Formula	Space group	Functional	Remark	Formation energy referenced to the Pmc21 phases of Zr2CSi and Hf2CSi [meV per atom]
Hf3ZrC2Si2	Pm	MACE-MPA-0 (machine-learned potential)	doubtful: the cell and its end members may not have kept one structure	-2.330